Simulation summary

formula & system & method & remark & height h of In above the top atoms of the bare surface [angstrom] & off-centre displacement of the indium atom [angstrom] & closest indium–nitrogen contact distance [angstrom] & closest indium–tantalum contact distance [angstrom] & atoms-in-molecules (AIM) charge of indium [e] & largest shift in a host atom's position [angstrom] \\
\hline
In on one top-plane N site of the N-terminated ε-TaN(101̄1) surface & relaxed In position: off-site & rev-vdW-DF2 & metastable, as the impurity lies lower away from the site & 1.31 & 1.93 & 2.54 & 3.00 & 0.01 & 0.11 \\